polar orthorhombic (Pca21) ZrO2 with La on 6.25% of the cation sites and Mo on 3.12% of the cation sites, no applied stress, random alloy modelled by one Zr29La2MoO64 SQS, single-domain, axis convention: 1 the longest axis, 3 parallel to P on the fluorite-referenced branch
functional: DFT-r2SCAN
remark: not checked against measurements
stiffness tensor element c11: 267 GPa
stiffness tensor element c22: 344 GPa
stiffness tensor element c33: 350 GPa
stiffness tensor element c23: 116 GPa
stiffness tensor element c13: 82 GPa
stiffness tensor element c12: 99 GPa

V- and N-doped o-Hf0.5Zr0.5O2 (Pca2₁), V on 12.5% of cation sites and N on 6.25% of anion sites, no applied stress, random alloy modelled by one Hf14Zr14V4O60N4 SQS, single-domain, axis convention: 1 the longest axis, 3 parallel to P on the fluorite-referenced branch
functional: DFT-PBEsol
remark: not checked against measurements
stiffness tensor element c11: 249 GPa
stiffness tensor element c22: 351 GPa
stiffness tensor element c33: 348 GPa
stiffness tensor element c23: 125 GPa
stiffness tensor element c13: 79 GPa
stiffness tensor element c12: 103 GPa

polar orthorhombic HfO2 (space group 29) with cation-site Y at 6.25% and compensating O vacancies on 1.56% of the O sublattice, (001) film, -2% biaxial strain, Hf30Y2O63 SQS cell, single domain, axis 1 = long axis, axis 3 ∥ P (fluorite reference)
functional: DFT-r2SCAN
remark: not checked against measurements
stiffness tensor element c11: 441 GPa
stiffness tensor element c22: 408 GPa
stiffness tensor element c33: 428 GPa
stiffness tensor element c23: 149 GPa
stiffness tensor element c13: 139 GPa
stiffness tensor element c12: 194 GPa

oxygen-doped wurtzite AlN (6.25% of the anion sites) with 2.08% compensating cation vacancies, (0001) film at 0% biaxial strain, Al47N45O3 cell, single domain
functional: r²SCAN+rVV10
remark: not checked against measurements
stiffness tensor element c11: 391 GPa
stiffness tensor element c12: 135 GPa
stiffness tensor element c13: 105 GPa
stiffness tensor element c33: 365 GPa
stiffness tensor element c44: 117 GPa

Ti,C-codoped wurtzite Al0.67Sc0.33N with 8.33% of the cation sites occupied by Ti and 8.33% of the anion sites by C, fully relaxed, single Al28Sc16Ti4C4N44 SQS, single domain
functional: DFT-r2SCAN
remark: not checked against measurements
stiffness tensor element c11: 302 GPa
stiffness tensor element c12: 153 GPa
stiffness tensor element c13: 133 GPa
stiffness tensor element c33: 188 GPa
stiffness tensor element c44: 107 GPa

wurtzite AlN with 16.7% Mg and 8.33% Ta on the cation sublattice, (0001) monodomain film, in-plane biaxial strain -3%, a single quasi-random Al36Mg8Ta4N48 configuration
functional: DFT (LDA)
remark: not checked against measurements
stiffness tensor element c11: 372 GPa
stiffness tensor element c12: 172 GPa
stiffness tensor element c13: 123 GPa
stiffness tensor element c33: 358 GPa
stiffness tensor element c44: 82 GPa

polar orthorhombic Hf0.5Zr0.5O2 (space group 29) with cation-site Lu at 12.5% and compensating O vacancies on 3.12% of the O sublattice, no applied stress, random alloy modelled by one Hf14Zr14Lu4O62 SQS, single-domain, axis convention: 1 the longest axis, 3 parallel to P on the fluorite-referenced branch
functional: DFT-PBEsol
remark: not checked against measurements
stiffness tensor element c11: 329 GPa
stiffness tensor element c22: 372 GPa
stiffness tensor element c33: 377 GPa
stiffness tensor element c23: 130 GPa
stiffness tensor element c13: 114 GPa
stiffness tensor element c12: 141 GPa

HfO2 (polar orthorhombic, Pca2_1) co-doped with Al on 12.5% and Ge on 6.25% of cation sites, with charge-compensating vacancies on 3.12% of the O sublattice, no applied stress, random alloy modelled by one Hf26Al4Ge2O62 SQS, single-domain, axis convention: 1 the longest axis, 3 parallel to P on the fluorite-referenced branch
functional: DFT (LDA)
remark: not checked against measurements; the polar phase is strongly distorted
stiffness tensor element c11: 301 GPa
stiffness tensor element c22: 383 GPa
stiffness tensor element c33: 390 GPa
stiffness tensor element c23: 146 GPa
stiffness tensor element c13: 114 GPa
stiffness tensor element c12: 137 GPa

wz-GaN with a cation-site B concentration of 4.17%, (0001) monodomain film, in-plane biaxial strain -3%, a single quasi-random Ga46B2N48 configuration
functional: r²SCAN+rVV10
remark: not checked against measurements
stiffness tensor element c11: 429 GPa
stiffness tensor element c12: 186 GPa
stiffness tensor element c13: 115 GPa
stiffness tensor element c33: 481 GPa
stiffness tensor element c44: 94 GPa

wurtzite AlN with hafnium substituted on 12.5% of cation sites and a compensating cation-vacancy concentration of 4.17% of cation sites, fully relaxed, single Al40Hf6N48 SQS, single domain
functional: DFT-r2SCAN
remark: not checked against measurements
stiffness tensor element c11: 339 GPa
stiffness tensor element c12: 138 GPa
stiffness tensor element c13: 112 GPa
stiffness tensor element c33: 264 GPa
stiffness tensor element c44: 108 GPa

wurtzite Al0.75Sc0.25N with zirconium substituted on 18.8% of cation sites and a compensating cation-vacancy concentration of 6.25% of cation sites, fully relaxed, single Al24Sc12Zr9N48 SQS, single domain
functional: DFT (LDA)
remark: not checked against measurements
stiffness tensor element c11: 265 GPa
stiffness tensor element c12: 171 GPa
stiffness tensor element c13: 139 GPa
stiffness tensor element c33: 160 GPa
stiffness tensor element c44: 117 GPa

wurtzite GaN with 4.17% Zn and 4.17% Ge on the cation sublattice, fully relaxed, single Ga44Zn2Ge2N48 SQS, single domain
functional: r²SCAN+rVV10
remark: not checked against measurements
stiffness tensor element c11: 360 GPa
stiffness tensor element c12: 136 GPa
stiffness tensor element c13: 98 GPa
stiffness tensor element c33: 399 GPa
stiffness tensor element c44: 95 GPa

O-deficient orthorhombic Pca2_1 Hf0.25Zr0.75O2 with uncompensated vacancies on 3.12% of the O sites, no applied stress, random alloy modelled by one Zr24Hf8O62 SQS, single-domain, axis convention: 1 the longest axis, 3 parallel to P on the fluorite-referenced branch
functional: DFT-r2SCAN
remark: not checked against measurements
stiffness tensor element c11: 359 GPa
stiffness tensor element c22: 378 GPa
stiffness tensor element c33: 353 GPa
stiffness tensor element c23: 120 GPa
stiffness tensor element c13: 104 GPa
stiffness tensor element c12: 141 GPa

Si,C-codoped wurtzite AlN with 8.33% of the cation sites occupied by Si and 8.33% of the anion sites by C, fully relaxed, single Al44Si4C4N44 SQS, single domain
functional: DFT-HSE06
remark: not checked against measurements
stiffness tensor element c11: 410 GPa
stiffness tensor element c12: 140 GPa
stiffness tensor element c13: 108 GPa
stiffness tensor element c33: 379 GPa
stiffness tensor element c44: 124 GPa

wurtzite AlN doped with Sc (41.7% of all cation sites), with the dopants restricted to alternating c-planes, monodomain state, Al28Sc20N48 cell at its equilibrium lattice parameters
functional: DFT-PBEsol
stiffness tensor element c11: 280 GPa
stiffness tensor element c12: 131 GPa
stiffness tensor element c13: 132 GPa
stiffness tensor element c33: 190 GPa
stiffness tensor element c44: 79 GPa

polar o-phase of Hf0.5Zr0.5O2 (Pca2₁), (001) film, -2% biaxial strain, Hf16Zr16O64 SQS cell, single domain, axis 1 = long axis, axis 3 ∥ P (fluorite reference)
functional: r²SCAN+rVV10
remark: not checked against measurements
stiffness tensor element c11: 468 GPa
stiffness tensor element c22: 412 GPa
stiffness tensor element c33: 423 GPa
stiffness tensor element c23: 152 GPa
stiffness tensor element c13: 144 GPa
stiffness tensor element c12: 205 GPa

polar orthorhombic Hf0.5Zr0.5O2 (space group 29) with cation-site La at 12.5% and compensating O vacancies on 3.12% of the O sublattice, (001) film, 0% biaxial strain, Hf14Zr14La4O62 SQS cell, single domain, axis 1 = long axis, axis 3 ∥ P (fluorite reference)
functional: r²SCAN+rVV10
remark: not checked against measurements
stiffness tensor element c11: 311 GPa
stiffness tensor element c22: 350 GPa
stiffness tensor element c33: 371 GPa
stiffness tensor element c23: 133 GPa
stiffness tensor element c13: 120 GPa
stiffness tensor element c12: 128 GPa

wurtzite AlN with 8.33% Zn and 8.33% Zr on the cation sublattice, (0001) monodomain film, in-plane biaxial strain -2%, a single quasi-random Al40Zn4Zr4N48 configuration
functional: r²SCAN+rVV10
remark: not checked against measurements
stiffness tensor element c11: 388 GPa
stiffness tensor element c12: 169 GPa
stiffness tensor element c13: 122 GPa
stiffness tensor element c33: 375 GPa
stiffness tensor element c44: 94 GPa

wurtzite AlN with Mg on 25% of the cation sites and Sn on 25% of the cation sites, stress-free, one quasi-random Al24Mg12Sn12N48 cell, single domain
functional: DFT-HSE06
remark: not checked against measurements
stiffness tensor element c11: 298 GPa
stiffness tensor element c12: 116 GPa
stiffness tensor element c13: 96 GPa
stiffness tensor element c33: 280 GPa
stiffness tensor element c44: 87 GPa

wz-GaN with a cation-site La concentration of 16.7%, (0001) monodomain film, in-plane biaxial strain 0%, a single quasi-random Ga40La8N48 configuration
functional: DFT (LDA)
remark: not checked against measurements
stiffness tensor element c11: 264 GPa
stiffness tensor element c12: 131 GPa
stiffness tensor element c13: 108 GPa
stiffness tensor element c33: 287 GPa
stiffness tensor element c44: 65 GPa

polar Pca2₁ phase of HfO2 with 6.25 cat.% Ce, (111) film, 0% biaxial strain, Hf30Ce2O64 SQS cell, single domain, axis 1 = long axis, axis 3 ∥ P (fluorite reference)
functional: DFT-r2SCAN
remark: not checked against measurements
stiffness tensor element c11: 370 GPa
stiffness tensor element c22: 406 GPa
stiffness tensor element c33: 400 GPa
stiffness tensor element c23: 135 GPa
stiffness tensor element c13: 111 GPa
stiffness tensor element c12: 145 GPa

wurtzite GaN with 12.5% Zn and 4.17% Mo on the cation sublattice, fully relaxed, single Ga40Zn6Mo2N48 SQS, single domain
functional: DFT-PBEsol
remark: not checked against measurements; the gap is narrow, which makes responses unsure
stiffness tensor element c11: 311 GPa
stiffness tensor element c12: 125 GPa
stiffness tensor element c13: 93 GPa
stiffness tensor element c33: 328 GPa
stiffness tensor element c44: 79 GPa

polar Pca2₁ phase of Hf0.5Zr0.5O2 with 6.25 cat.% Ge, (111) film, -1% biaxial strain, Hf15Zr15Ge2O64 SQS cell, single domain, axis 1 = long axis, axis 3 ∥ P (fluorite reference)
functional: DFT-PBEsol
remark: not checked against measurements
stiffness tensor element c11: 333 GPa
stiffness tensor element c22: 375 GPa
stiffness tensor element c33: 377 GPa
stiffness tensor element c23: 132 GPa
stiffness tensor element c13: 108 GPa
stiffness tensor element c12: 133 GPa

wz-Al0.83Sc0.17N with a cation-site Gd concentration of 4.17%, fully relaxed, single Al38Sc8Gd2N48 SQS, single domain
functional: DFT-PBEsol
remark: not checked against measurements
stiffness tensor element c11: 309 GPa
stiffness tensor element c12: 140 GPa
stiffness tensor element c13: 123 GPa
stiffness tensor element c33: 252 GPa
stiffness tensor element c44: 93 GPa